Compound & Symmetry & System & Functional & Electronic DOS in a window of about ±0.4 eV centered on the Fermi energy [states/eV per atom] \\
\hline
Ca2AgAl7 & P4mm, No. 99 & neutral Al-on-Ag antisite, 40-site supercell & r2SCAN meta-GGA & 0.234 \\
ScGeSe & P4/nmm, No. 129 & neutral Se-site vacancy, 24-site supercell & MS-B86bl & 0.296 \\